At the optB88-vdW level, a neutral native sulfur interstitial in Rb2Zn2OS2 (space group C2/m) (28-atom cell, from the pure elements) (remark: doubtful: it includes the strain energy of another functional's geometry) shows a formation enthalpy of 1.04 eV.
At the PBEsol level, neutral antisite tungsten on the molybdenum sublattice (site 7 of 7) in WMo7N4 (space group Pmm2) (24-atom cell, from the pure elements) shows a formation enthalpy of 0.35 eV.
According to r2SCAN, a neutral S vacancy (site 2 of 10) in V3S5 (space group P1) (32-atom cell, V-rich) (remark: doubtful) has a formation enthalpy of 1.08 eV.
According to LDA, a neutral copper monovacancy (next to 8 Cu and 2 Ni) in LaNiCu11 (space group P-1) (26-atom cell, from the pure elements) (remark: doubtful: it includes the strain energy of another functional's geometry) has a formation enthalpy of 1.47 eV.
At the PET-OMat-S+D3(BJ) (machine-learned potential) level, a neutral Te-on-W antisite (next to 5 S and 1 Te) in W2S3Te (space group P2/m) (24-atom cell, from the pure elements) shows a formation enthalpy of 5.15 eV.
According to r2SCAN+rVV10, a neutral tungsten monovacancy in LiFeW2O8 (space group C2/c) (48-atom cell, from the pure elements) (remark: not the ground state; doubtful: it includes the strain energy of another functional's geometry) has a formation enthalpy of 14.54 eV.
At the HSE06 level, a neutral strontium monovacancy in Sr2ZrSnO6 (space group C2/m) (30-atom cell, from the pure elements) (remark: doubtful: it includes the strain energy of another functional's geometry) shows a formation enthalpy of 10.58 eV.
According to r2SCAN, a neutral gold monovacancy in CaLaAuCu (space group F-43m) (32-atom cell, from the pure elements) has a formation enthalpy of 2.01 eV.
At the PBEsol level, neutral oxygen in an interstitial position in NaSeAsS (space group Cc) (32-atom cell, from the pure elements) shows a formation enthalpy of -0.78 eV.
At the PBEsol level, a neutral palladium monovacancy in MgScPdNi (space group F-43m) (32-atom cell, from the pure elements) shows a formation enthalpy of 1.80 eV.
At the r2SCAN+rVV10 level, a neutral Ni-on-Mn antisite (next to 6 Fe, 3 Mn, 1 Ni and 2 Pt) in Mn2Fe3PtNi2 (space group Pm) (32-atom cell, from the pure elements) (remark: doubtful: it includes the strain energy of another functional's geometry) shows a formation enthalpy of -0.09 eV.
At the PBEsol level, a neutral zinc monovacancy in Zr4ZnO2 (space group P2_1/m) (28-atom cell, from the pure elements) shows a formation enthalpy of 1.44 eV.
According to PET-OMat-S (machine-learned potential), a neutral silicon monovacancy in La2Ag2SiSn (space group P3m1) (24-atom cell, from the pure elements) (remark: doubtful: the cells may differ in a second way, such as a distortion that only some of them made, so their differences needn't come from the stated change) has a formation enthalpy of 1.98 eV.
At the SCAN+rVV10 level, a neutral Se-on-Cd antisite (site 4 of 5) in Mg2Cd5Se2Te5 (space group Cm) (42-atom cell, from the pure elements) (remark: doubtful: it includes the strain energy of another functional's geometry) shows a formation enthalpy of 2.18 eV.
At the r2SCAN+D3(BJ)-ATM level, a neutral gallium monovacancy (next to 1 Ga, 2 S and 1 Te) in a sheet of Ga2TeS (32-atom cell, from the pure elements) shows a formation enthalpy of 2.13 eV.
According to LDA, a neutral yttrium monovacancy (next to 2 As, 1 P and 3 Te) in Y6As2PTe3 (space group P-1) (36-atom cell, from the pure elements) (remark: doubtful: it includes the strain energy of another functional's geometry) has a formation enthalpy of 3.19 eV.
According to SCAN+rVV10, a neutral S interstitial in RaHfS3 (space group Amm2) (30-atom cell, from the pure elements) (remark: doubtful: it includes the strain energy of another functional's geometry) has a formation enthalpy of 3.52 eV.
According to PBEsol, neutral argon in an interstitial position in Ti10Al3Sb3 (space group P-62m) (32-atom cell, from the pure elements) has a formation enthalpy of 3.84 eV.
According to HSE06, a neutral N vacancy in Hf4NO (space group P-1) (36-atom cell, from the pure elements) (remark: doubtful: it includes the strain energy of another functional's geometry) has a formation enthalpy of 3.43 eV.
According to SevenNet-l3i5 (machine-learned potential), a neutral B vacancy in Ba2PbB6O12 (space group R-3) (42-atom cell, from the pure elements) has a formation enthalpy of 8.80 eV.
At the r2SCAN level, a neutral antimony monovacancy (4-fold site) in Sr2Ir4GeSb3 (space group P-4m2) (30-atom cell, from the pure elements) shows a formation enthalpy of 1.88 eV.
At the PBEsol level, neutral antisite magnesium on the aluminum sublattice in NaMg2AlS4 (space group I-42m) (64-atom cell, from the pure elements) shows a formation enthalpy of 1.99 eV.
At the GAM level, neutral antisite aluminum on the antimony sublattice (site 1 of 3) in InAl5As3Sb3 (space group P3m1) (36-atom cell, from the pure elements) shows a formation enthalpy of 3.19 eV.
At the HSE06 level, a neutral sulfur monovacancy in gamma-anhydrous calcium sulfate (space group P6_422) (54-atom cell, from the pure elements) shows a formation enthalpy of 9.62 eV.
At the r2SCAN+D4 level, a neutral Cu vacancy in LaCu2O4 (space group I41/a) (28-atom cell, from the pure elements) (remark: doubtful: it includes the strain energy of another functional's geometry) shows a formation enthalpy of 3.22 eV.
According to r2SCAN, a neutral native zinc interstitial in Ca2MgZn3 (space group R-3m) (24-atom cell, from the pure elements) has a formation enthalpy of -0.20 eV.
According to HSE06, neutral antisite niobium on the platinum sublattice in Nb6WPt (space group I4/mmm) (32-atom cell, from the pure elements) (remark: doubtful: it includes the strain energy of another functional's geometry) has a formation enthalpy of 0.88 eV.
According to r2SCAN, a neutral Al interstitial in MgPtAl (space group Pnma) (24-atom cell, from the pure elements) has a formation enthalpy of 1.82 eV.
According to mBEEF, a neutral iodine monovacancy in Mn2Cl2BrI (space group Cm) (24-atom cell, from the pure elements) (remark: doubtful: it includes the strain energy of another functional's geometry) has a formation enthalpy of 2.47 eV.
At the PBEsol level, a neutral O interstitial in Rb2ThCl2I4 (space group C2/m) (36-atom cell, from the pure elements) shows a formation enthalpy of -1.13 eV.
At the LDA level, neutral antisite gallium on the scandium sublattice in ScInGa2N4 (space group C2/m) (32-atom cell, from the pure elements) (remark: doubtful: it includes the strain energy of another functional's geometry) shows a formation enthalpy of 4.09 eV.
At the PET-MAD-S 1.6 (machine-learned potential) level, neutral antisite zinc on the gallium sublattice (site 2 of 3) in Ca2Zn3Ga4Al (space group P-4m2) (40-atom cell, from the pure elements) shows a formation enthalpy of 0.24 eV.